Simulation summary

When trigonal ScCu2GaO4 (space group P-3m1, no. 164) is calculated with MACE-MPA-0 (machine-learned potential) (remark: without LO-TO splitting), the ω_max(Γ) is 680 cm⁻¹.